Calculated properties

tetragonal Sn2GaMg4 (space group I4/mmm) was studied in r²SCAN, where its n(Sn 5p) per atom summed over filled states equals 3.8 and its normalized first moment of the occupied Sn 5p projected density of states about EF equals -2.63 eV. Within r²SCAN, HfTi3P (space group Pnma) is found to have a principal EFG component Vzz at the Hf site of -4.84 ×10²¹ V/m², a ηQ(Hf) of 0.87, an absolute value of the nuclear quadrupole coupling constant of hafnium of 394 MHz, a highest Hf NQR frequency of 77.6 MHz, a principal EFG component Vzz at the P site of 0.78 ×10²¹ V/m² and a ηQ(P) of 0.84. Within r²SCAN, hexagonal Nb10BaSiO19 (space group P63) is found to have an n-type DOS effective mass of 9.3 m_0, a 300 K effective density of conduction-band states NC of 7.1e+20 cm⁻³, an energy of the next same-spin conduction band above the lowest conduction band of 0.00 eV, a mh of 8.2 m_0, a valence-band density-of-states effective mass of 8.0 m_0 and a valence band effective density of states Nv at 300 K of 5.7e+20 cm⁻³. Within r²SCAN, V3Mo3Ge2 (space group R32) is found to have a V 3d partial density of states at the Fermi level per eV per V atom of 0.60, a Mo 4d partial density of states at the Fermi level per eV per Mo atom of 0.37, a Ge 4s partial density of states at the Fermi level per eV per Ge atom of 0.007 and a Ge 4p partial density of states at the Fermi level per eV per Ge atom of 0.052. orthorhombic Zn4Ag4Sr3 (space group Immm) was studied in r²SCAN, where its n(Ag 4d) per atom summed over filled states equals 9.9, its normalized first moment of the occupied Ag 4d projected density of states about EF equals -5.16 eV, its n(Zn 3d) per atom summed over filled states equals 10 and its normalized first moment of the occupied Zn 3d projected density of states about EF equals -7.49 eV. NbRh6Pt2 (space group C2/m) was studied in r²SCAN, where its principal EFG component Vzz at the Nb site equals 1.38 ×10²¹ V/m², its ηQ(Nb) equals 0.23, its absolute value of the nuclear quadrupole coupling constant of niobium equals 10.7 MHz and its highest Nb NQR frequency equals 1.77 MHz. Within r²SCAN, tetragonal Ir2NiW (space group I4/mmm) is found to have an imaginary part of the interband dielectric function at 3 eV of 37 and an imaginary part of the interband dielectric function at 5 eV of 10. Within r²SCAN, tetragonal InPt4Sr2Sb3 (space group P-4m2) is found to have an absorption cross section per unit volume of a small sphere in water from 400 to 700 nm of 26 μm²/μm³ and an absorption cross section per unit volume of a small sphere in water from 700 to 1350 nm of 7.7 μm²/μm³. tetragonal Cu2GdO4 (space group I41/a) was studied in r²SCAN, where its G equals 66.4 GPa, its tensile modulus equals 176 GPa, its Poisson coefficient equals 0.33, its calculated density equals 7.43 g cm⁻³, its bulk modulus B equals 167 GPa and its elastic anisotropy index Aᵁ equals 1.0. Within r2SCAN+rVV10, C8H8O4Zn (space group P-1) is found to have a stiffness coefficient c45 of 1.3 GPa, a stiffness coefficient c46 of -3.8 GPa and a stiffness coefficient c56 of 2.1 GPa. orthorhombic Cu8GeS6 was studied in r2SCAN shifted to the HSE06 gap, where its long-wavelength refractive index equals 2.95, its ε∞ equals 8.71, its real refractive index (589 nm) equals 3.36, its double refraction at long wavelengths equals 0.104, its 589 nm birefringence equals 0.137 and its direct absorption onset at α = 1 μm⁻¹ equals 2.04 eV. Within r²SCAN, NdCuAl3 (space group I4mm) is found to have a n(Nd 5d) per atom summed over filled states of 2.4, a normalized first moment of the occupied Nd 5d projected density of states about EF of -2.05 eV, a n(Cu 3d) per atom summed over filled states of 9.7, a normalized first moment of the occupied Cu 3d projected density of states about EF of -3.73 eV, a n(Al 3p) per atom summed over filled states of 2.2 and a normalized first moment of the occupied Al 3p projected density of states about EF of -2.99 eV. triclinic La5SrF17 (space group P1) was studied in r²SCAN, where its n-type DOS effective mass equals 36 m_0, its 300 K effective density of conduction-band states NC equals 5.4e+21 cm⁻³, its energy of the next conduction band above the lowest one equals 0.02 eV, its mh equals 4.5 m_0, its valence-band density-of-states effective mass equals 5.8 m_0 and its valence band effective density of states Nv at 300 K equals 3.5e+20 cm⁻³. LaSn2Se4 (space group Cmcm) was studied in r2SCAN+rVV10, where its n(Se 4p) per atom summed over filled states equals 4.5 and its normalized first moment of the occupied Se 4p projected density of states about EF equals -2.88 eV. Within r²SCAN, LaAuZn2 (space group Amm2) is found to have a La 5d partial density of states at the Fermi level per eV per La atom of 1.05, a La 4f partial density of states at the Fermi level per eV per La atom of 0.12, an Au 5d partial density of states at the Fermi level per eV per Au atom of 0.066 and a Zn 3d partial density of states at the Fermi level per eV per Zn atom of 0.008. rhombohedral CaYB2O6 (space group R-3) was studied in r²SCAN, where its volume magnetization μ0M equals 0.095 T and its spin polarization at EF equals -100 %.